rev-vdW-DF2 run on dissociation of adsorbed Ti(CH2)(CH3) into adsorbed Ti(CH3) and CH2 on Si-terminated C49 TiSi2(021) (lattice parameters a < c < b) (remark: this method puts whole depositions too far uphill) finished: ΔE_rxn (species adsorbed separately) = 0.02 eV
r2SCAN on r2SCAN+rVV10 geometries run on vitreous Ta2O5, reaction Ta-O + NH3 → Ta-NH2 + H-O of one molecule with one Ta-O bond, site selected for a low-lying product state, Ta–O distance 1.92 Å, first shell of 5 O for the attacked Ta and 2 Ta for the leaving O, Ta–O–Ta = 153° (remark: the same calculation in r2SCAN+rVV10 missed its lab check on reaction energies; a learned potential made the glass; other bonds change too; the search is unsure in glasses with a metal; the attacked bond doesn't fully break) finished: ΔE_rxn (vs. free molecule + empty glass, negative = favourable) = -0.34 eV
r2SCAN+rVV10//rev-vdW-DF2 run on the reaction (EtCp)* → cyclo[C(CHCH3)CHCHCHCH]* + H* on Si-terminated NiSi2(111) (remark: not checked against measurements) finished: ΔE_rxn (species adsorbed separately) = -0.50 eV
r2SCAN+rVV10 run on amorphous WO3 with 4.1 OH per nm² (a model of tungsten's native oxide), reaction O-H* + RuCp2 → O-Ru(C5H5)* + CpH (RuCp2 = bis(cyclopentadienyl)ruthenium), 1.46 nm² cell (remark: not checked against measurements; one patch of a glass that a learned potential made) finished: adsorbed-product state energy with respect to the isolated reactants = -0.11 eV